First-principles data

compound, space group, case, theory, surface energy [J/m²]
Ir₂Cu₃, "R3̄m, no. 166", (011̄5) surface, GGA-PBEsol, 2.06